Calculated properties

According to LDA, perovskite BaZrO3 with 1 Bi for Ba and 1 Li for Ba in 8 formula units (lowest arrangement found, stress-free, space group P4mm, pseudocubic axes a ≤ b ≤ c) (remark: the same calculation in PBEsol on the r2SCAN+rVV10 structure missed its lab check) has a high-frequency dielectric constant along a of 4.91, an ε∞ along b of 4.91 and a c-axis electronic dielectric constant of 4.88.

According to PBEsol, the Ruddlesden-Popper phase Sr5Ti4O13 with 1 Ba substituted for Sr in a cell of 2 formula units (stress-free, space group P1, the ideal Ruddlesden-Popper cell's axes a ≤ b) (remark: the same calculation in PBEsol on the r2SCAN+rVV10 structure missed its lab check) has a high-frequency dielectric constant along a of 5.87, an ε∞ along b of 5.86 and a c-axis electronic dielectric constant of 5.68.

At the PBEsol on r2SCAN+rVV10 geometries level, a rutile TiO2 supercell (16 formula units) with 1 B and 1 Ta substituting for Ti atoms (lowest arrangement found, stress-free, space group P1, the ideal rutile cell's axes a ≤ b) (remark: this method missed its lab check; the rutile cell can't hold a distortion that may lower it) shows a high-frequency dielectric constant along a of 6.71, an ε∞ along b of 6.78 and a c-axis electronic dielectric constant of 7.88.

According to PBEsol on r2SCAN+rVV10 geometries, perovskite CaTiO3:Ga,Ta (1 Ga_Ti + 1 Ta_Ti per 8 f.u.) (lowest arrangement found, stress-free, space group P1, pseudocubic axes a ≤ b ≤ c) (remark: this method missed its lab check) has a high-frequency dielectric constant along a of 5.75, an ε∞ along b of 5.82 and a c-axis electronic dielectric constant of 5.73.